Simulation summary

intermetallic CaCuIn2 (space group Cmcm) by vdW-DF3-opt1 => calculated energy gap 0.00 eV
intermetallic Ir2CuPd (space group F222) by LDA (remark: doubtful: it includes the strain energy of another functional's geometry) => ΔH_mix relative to IrCu (I41/amd) and IrPd (I41/amd) -29.41 meV per atom
intermetallic La6AgGa (space group C2/m), substitutional Zn impurity at the Ag site, 1 out of 4 by rev-vdW-DF2 (remark: doubtful: it includes the strain energy of another functional's geometry) => substitutional energy -0.12 eV
tin telluride SnTe3 (space group P4/mmm), (110) face, film thickness 18.9 Å by MS-PBEl (remark: doubtful) => electron work function 4.28 eV
intermetallic Mg4Ag3Ga (space group P4/mmm) by optB88-vdW (remark: doubtful) => average DOS within approximately ±0.4 eV of the Fermi level 0.277 states/eV per atom
Ga2Al3AsSb4 (space group Cm) by PET-OMat-S (machine-learned potential) => E_form -0.18 eV per atom
La2OSe2(100) surface (space group Cmc21), film thickness 4.2 Å by LDA => ionization potential (IP) 5.96 eV
sodium zirconium titanium fluoride NaZr2TiF11 (space group C2/m), neutral F vacancy (site 2 of 5), supercell of 30 atoms by HSEsol => calculated largest energy gap near the Fermi level 5.829 eV, calculated HOMO-LUMO energy gap ΔE_HL 1.014 eV, total spin moment per cell 3 Bohr magnetons, max. atomic spin moment m_s 1.660 Bohr magnetons
calcium iodide CaI2 (space group R-3m), 2D sheet, 2 monolayers by HLE17 => electron affinity χ 3.83 eV
indium gold germanide InAu7Ge2 (space group I4/mmm) by r²SCAN => E_form 0.03 eV per atom
BaAsF(001) surface (space group Cmcm), film thickness 4.3 Å by r²SCAN => electron work function 3.50 eV
intermetallic YTa2Ni9 (space group R-3m), neutral Ni vacancy (10-fold site), relative to the pure elements, supercell of 36 atoms by PBEsol => formation enthalpy 2.06 eV